| Formula | Symmetry | Case | Method | Remark | Result |
|---|---|---|---|---|---|
| CrMoN3F3 | No. 8 | - | MS2 | doubtful: it includes the strain energy of another functional's geometry | formation energy -0.9 eV/atom |
| ScGe2SbTe5 | No. 156 | +1.5% (0001) biaxial strain | DFT-LDA | - | hole mass (harmonic mean over directions) 0.138 m_e |
| Mg2BVO6 | R3 | - | DFT (PBEsol) | - | electron effective mass 2.85 m_e |
| Ge2Sb2O5 | No. 164 | - | r2SCAN+rVV10 | - | formation energy -0.7 eV/atom |